According to LAK, W6Si3CN2 (No. 3) has an average DOS within approximately ±0.4 eV of the Fermi level of 0.368 states/eV per atom.
At the MS-PBEl level, Ba_La (3-fold site) in La5Ru2Zn (No. 69) (1 in every 20 substituted) (remark: doubtful: it includes the strain energy of another functional's geometry) shows an energy of substitution of 0.84 eV.